Computed values

compound; case; functional; remark; ¹¹⁵In NMR quadrupolar coupling magnitude abs(C_Q), averaged over 10 In sites [MHz]; ¹¹⁵In quadrupole coupling e²qQ/h (C_Q), smallest magnitude among 10 sites occupied by In [MHz]; upper end of the range of ¹¹⁵In C_Q magnitudes at 10 indium sites [MHz]; 1σ variation over 10 In sites in the unsigned ¹¹⁵In NMR quadrupolar coupling C_Q [MHz]
amorphous indium gallium zinc oxide with an atomic ratio of In:Ga:Zn = 5:1:3; metal atom (of those within 4 Å) whose 1s level changes most at an O vacancy (charge +2); LAK on r2SCAN geometries; "such values missed their lab check, which had only other elements; a learned potential made the glass; some sites aren't minima in HSE06; some sites include a lasting rearrangement of the glass"; 275; 123; 367; 73